DFT results

When Os on In's site in bixbyite In2O3 [Ia-3] (charge +2, spin 3/2, on the In site with 6 O at a mean 2.18 Å, about S6 symmetry, nucleus: In with 6 O at 2.10 to 2.33 Å, 3.37 Å from the atom with the most spin, mean of 6 alike) is calculated with r²SCAN on HSE06 geometries, the ¹¹⁵In nuclear quadrupole coupling constant is 169 MHz and the local spin population from Voronoi analysis is 0.014 electrons.